compound & symmetry & functional & m$_e$* [m_e] \\
\hline
layered LCO & R$\bar{3}$m, no. 166 & PBE & 1.59 \\